AlGaAsSb (space group Cm), Ge-for-Ga substitution (Ge_Ga) (site 1 of 3), 1 out of 9 / r²SCAN (remark: doubtful) / substitution energy: 1.3 eV
GaIn3Cu4O8 (space group P2/m) / HSE / calculated largest gap near EF: 1.786 eV / calculated gap between the highest occupied and lowest unoccupied levels: 1.786 eV
TlBaO6I (space group P312), neutral native Tl interstitial (Tl_i), 27-atom supercell, elemental reference states / SevenNet-0 (machine-learned potential) / ΔEf: 0.9 eV
RaAs2O6(10-11) (space group P-31m), 3.5 Å thick / HSE / surface energy σ: 0.3 J/m²
Zn7S5Te2 (space group Cm) / SevenNet-0 (machine-learned potential) / E_f: -0.7 eV per atom
CeNaCs2Cl6 (space group Fm-3m), Rb-for-Cs substitution (Rb_Cs), 1 out of 8 / GGA-PBEsol / total magnetic moment per cell: 4 μB / maximum atom-resolved spin moment: 0.967 μB
Ag2AuS2 (space group I4/mmm), Se-for-S substitution (Se_S), 1 out of 10 / r2SCAN-L (remark: doubtful: it includes the strain energy of another functional's geometry) / substitution energy: 0.1 eV
PtMoHf2 (space group Fm-3m) / PBEsol+DMFT / maximum long-time d-shell magnetic moment in the paramagnetic phase: 0.000 μB / maximum short-time (τ = 0) d-shell moment: 1.640 μB
SnZrGeSiO8 (space group Pm) / r²SCAN / static relative permittivity: 20
SnCuPd4(010) (space group C2/m), 8.6 Å thick / SOGGA (remark: doubtful: it includes the strain energy of another functional's geometry) / surface energy σ: 1.8 J/m²
Al3GaB8 (space group Fmmm) / HSE (remark: doubtful: it includes the strain energy of another functional's geometry) / energy of mixing ΔE_mix (reference states: AlB2 and GaB2, both in space group P6/mmm): 13.73 meV atom⁻¹
Pd5Te2(001) (space group C2/m), 11.8 Å thick / r²SCAN (remark: doubtful: a label or description may not fit the structure that was computed) / density of electronic states g(E) within roughly 0.2 eV on either side of the Fermi level: 0.573 states/eV per atom
MoRuAl4 (space group Cmmm), (100) surface, 4.5 Å film / vdW-DF-C09 / vacuum work function: 4.3 eV
Al5CuMoW (space group P4/mmm), neutral W antisite on the Mo site (W_Mo), 32-atom simulation cell / r²SCAN / density of electronic states g(E) within roughly 0.4 eV on either side of the Fermi level: 0.127 states/eV per atom
PdAg3 (space group P63/mmc), Li substituting for Ag, 1 in 18 / r²SCAN / density of electronic states g(E) within roughly 0.4 eV on either side of the Fermi level: 0.263 states/eV per atom
CuKS (space group Pnma), Cd-for-Cu substitution (Cd_Cu), 1 out of 8 / GGA-PBEsol / substitution energy: 1.3 eV
Mg4PtPdGe2 (space group P-6m2), (11-20) surface, 10.9 Å film / GGA-PBEsol (remark: doubtful) / density of electronic states g(E) within roughly 0.2 eV on either side of the Fermi level: 0.228 states/eV per atom
2H-WSe2 (space group P6_3/mmc), C-for-Se substitution (C_Se), 1 out of 16 / rVV10 / substitution energy: 2.7 eV
Ta2CSeS (space group P2/m) / vdW-DF-cx (remark: doubtful: it includes the strain energy of another functional's geometry) / energy of mixing ΔE_mix (reference states: Ta2CS2 and Ta2CSe2, both in space group R-3m): 0.167 meV atom⁻¹
AuNi2Pt3(110) (space group P4/mmm), 3.9 Å thick / v2-sregTM / vacuum work function: 5.5 eV
In4NiCoSc6 (space group I4/mmm) / mBEEF / net spin moment: 0.0 μB/atom
Bi2Ti3HfP2(11-20) (space group P3m1), 5.5 Å thick / r²SCAN / mean NN distance: 2.481 angstrom / film thickness (nucleus to nucleus): 4.606 angstrom / minimum atomic pair distance r_min: 2.323 angstrom
Cd4RbP2As (space group R-3m), neutral P vacancy (V_P), 32-atom simulation cell / HSE (remark: doubtful: the moment doesn't fit the electron count, so bands are partly filled on this k-mesh) / calculated largest gap near EF: 0.488 eV / calculated gap between the highest occupied and lowest unoccupied levels: 0.000 eV / total magnetic moment per cell: 0.750 μB / maximum atom-resolved spin moment: 0.052 μB
MoW2NbS8 (space group Pm), 2D sheet, 1-layer / r2SCAN+D3(BJ) / vacuum work function: 6.0 eV
Y8SbAs3Te4 (space group R-3m), neutral interstitial H (H_i), 32-atom supercell, elemental reference states / mBEEF (remark: doubtful: it includes the strain energy of another functional's geometry) / ΔEf: 0.1 eV
Zn3SeTe2 (space group Cc) / r²SCAN / E_f: -0.6 eV per atom
ZnAu3Y4 (space group P4/mmm) / r²SCAN / density of electronic states g(E) within roughly 0.2 eV on either side of the Fermi level: 0.547 states/eV per atom
WMoHfO9 (space group P4mm) / GGA-PBEsol / calculated band gap: 0.0 eV
WO3 (space group R-3c) / r²SCAN / cell length a: 5.253 angstrom / unit-cell edge length c: 13.19 angstrom / density: 7.327 g/cm^3 / mean NN distance: 1.906 angstrom / mean bond length at the W site for 6-fold coordination: 1.906 angstrom [expt.: WO3 (P21/c): density 7.16 g/cm³]
HfSc4Mg3 (space group P4/mmm), neutral Sc antisite on the Mg site (Sc_Mg) (site 1 of 2), 32-atom supercell, elemental reference states / r2SCAN-L (remark: doubtful: it includes the strain energy of another functional's geometry) / ΔEf: 0.3 eV
Sn3Zr2S5Se5 (space group Cm), 2D sheet, 2 monolayers / r2SCAN+D3(BJ) / cleavage energy Ecl: 0.3 J/m²
Pd4Te3SeI8 (space group Cm) / HSE06+D3(BJ) / calculated band gap: 0.3 eV